Computed values

| crystal | case | functional | result |
|---|---|---|---|
| the third transition state in the aqueous cleavage of the B-O bond of B(OH)2-OSi(OH)3 (a cluster model of borosilicate glass) by two HF | 3 further explicit waters, etchant at 1 mol/L, its parts already together, associative path; at this point: B-O breaks and 3 H transfers | B3LYP-D4/C-PCM | B–O_LG distance (LG: leaving group) 1.972 angstrom; magnitude of the imaginary vibrational frequency 203 1/cm |
| the product complex of the gas-phase ligand exchange Pt(acac)2 + BH3 → PtH(acac) + BH2OC(CH3)(CHC(CH3)(O)) | singlet; acac: acetylacetonate | ωB97X-D3(BJ) | boron–oxygen distance for the bond that the reaction forms 1.48 angstrom; Mayer bond index of the B-O bond that the reaction creates 1.81 |